At the PET-OMAD-S (machine-learned potential) level, K4Cd2PbSn (Amm2) shows a B0 of 13 GPa.
At the PET-OMat-S (machine-learned potential) level, ordered Mg0.4Cd0.6S0.8Te0.2 (I-4m2) shows a B0 of 49 GPa.
According to EAM (force field), FePtPdNi (I-4m2) has a B0 of 196 GPa.
According to MACE-MPA-0 (machine-learned potential), TaNbRu3 (Cmcm) has a B0 of 210 GPa.
According to PET-OMat-S (machine-learned potential), TiTa2Nb2C4 (Cm) has a B0 of 240 GPa.
According to SevenNet-0 (machine-learned potential), Ti2MnFe (P4/mmm) has a B0 of 161 GPa.
At the PBEsol level, TaCuZn2 (Cmmm) shows a B0 of 156 GPa.
According to r2SCAN, ordered TiAuAl0.75In0.25 (Imm2) has a B0 of 139 GPa.
At the PBEsol level, Co8Al (I4/mmm) shows a B0 of 221 GPa.
According to PBEsol, NbPtPd4 (Cmmm) has a B0 of 223 GPa.
According to PBEsol, NbAu4Ag (P4/mmm) has a B0 of 167 GPa.
At the MACE-MPA-0+D3(BJ) (machine-learned potential) level, Sr2Sb2O2Te3 (C2/m) shows a B0 of 39 GPa.
At the PBEsol level, Cs2AcBiTe4 (P2/m) shows a B0 of 26 GPa.
At the PET-OMAD-S (machine-learned potential) level, Ge13Si (R3) shows a B0 of 66 GPa.
According to MACE-MPA-0 (machine-learned potential), ordered Li2Ta0.5Nb0.5VS4 (Imm2) has a B0 of 64 GPa.
According to r2SCAN, AgBi2F8 (C2/m) has a B0 of 65 GPa.